DFT results

cubic Re3As7 (Im-3m), r2SCAN lattice parameters and atomic positions; DFT-PBEsol; ρ₀λ product (constant mean free path approximation): 27.5 ×10⁻¹⁶ Ω m²
gas-phase reaction Al2(CH3)6 → 2 Al(CH3)3; PBE0-D3(BJ) (remark: not checked against measurements); dissociation enthalpy ΔH_diss at 298 K: 97.1 kJ/mol; entropy change of the reaction at 298 K and 1 bar: 214 J/(mol K)
Al (Fm-3m), cleavage through a sheet of Cd on Al sites in the (111) plane, 3.63 Cd per nm² or 1 per 4 primitive cells of the plane, neutral cell, cut between atomic planes 2.30 Å apart; DFT-r2SCAN (remark: not checked against measurements); change in work of separation per Cd solute atom vs. the undoped crystal, without surface relaxation: -0.52 eV; ideal cleavage strength (rigid separation): 11.1 GPa; relative change in maximum cleavage stress compared with the pristine crystal: -18.1 %
clean (110)-oriented RuAl surface, C atom (bonded to 2 H and 2 C; one of 2 alike) of intact adsorbed (benzene)(1,3-cyclohexadiene)ruthenium, surface coverage 1.00 nm⁻²; r2SCAN on r2SCAN+rVV10 geometries (remark: partly dissociated, with a bond stretched by over 18%; at best metastable, as a reacted form is lower); ground-state Bader charge of C: 0.07 e; spread of the C 1s initial-state shifts across like atoms (highest minus lowest): 0.08 eV
2H-WS2, C_S-C_S associate, 2H polytype, at the measured lattice, charge -2, atom: S with 3 W at 2.39 to 2.42 Å, 3.2 Å from the defect; r2SCAN ΔSCF (remark: such values missed their lab check, which had only other elements); change in sulfur 2p binding energy from its perfect-crystal value: -1.01 eV; S 2p BE shift due to initial-state effects, relative to the perfect lattice: -1.01 eV; screening contribution to the S 2p binding-energy shift with respect to the pristine crystal: 0.00 eV
a-HfO2 on monolayer WSe2, O atom (bonded to 3 Hf at 2.06 to 2.14 Å; 6.4 Å into the amorphous HfO2 from the interface) in a stack; HSE06 ΔSCF on HSE06+D3(BJ) geometries (remark: atoms' shifts narrowly missed their lab check; one small model of the interface); O 1s core-level shift with respect to the mean binding energy in the a-HfO2 interior: 0.33 eV
bond scission of adsorbed CHF3 that gives CF3* and H* on rhodium (111); RPBE//rev-vdW-DF2 (remark: not checked against measurements); reaction energy for separately adsorbed reactants and products: 0.14 eV
gas-phase reaction SiH2(NHtBu)2 → SiH2(NH2)(NHtBu) + Me2C=CH2; ωB97M(2)//PBE0-D3(BJ) (remark: not checked against measurements); Δ‡H at 298 K (one step): 303.5 kJ/mol
P21/c ZrO2 with 3.12% of the cations replaced by Zn, charge-balanced by O vacancies at 1.56% site concentration, fully relaxed, single Zr31ZnO63 SQS; DFT-HSE06 (remark: not checked against measurements); shortest pseudocubic lattice parameter: 5.153 angstrom; intermediate pseudocubic lattice parameter: 5.191 angstrom; long-axis lattice parameter of the pseudocubic cell: 5.322 angstrom
gas-phase formation of SiHCl3 and SiH3SiH2Cl from SiCl4 and Si2H6 via ligand exchange; ωB97M-V//ωB97X-D3(BJ) (remark: not checked against measurements); ΔH‡ (298 K, singlet path, vs. separated reactants): 180.6 kJ/mol
single W-for-Co substitution 3.8 Å under the terminating Si plane of CoSi2(111), structural relaxation displaces tungsten from the site; r2SCAN+rVV10 on rescaled rev-vdW-DF2 geometries (remark: the same calculation in rev-vdW-DF2 missed its lab check on pure metals; the thin clean slab is slightly more stable with its upper planes slid); E_f(W_Co) vs. solid W and FM bulk Co: 2.46 eV
monoclinic ZrO2, F_i, total magnetic moment 1 μB for q = 0 and 0 μB for q = -1, metastable configuration at q = 0; DFT-HSE06 (remark: from an extrapolated curve; such values missed their lab check); reorganisation energy λ for q = 0, starting at the q = -1 equilibrium geometry: 1.39 eV; Huang–Rhys factor on the q = 0 potential energy surface, starting from the q = -1 structure: 34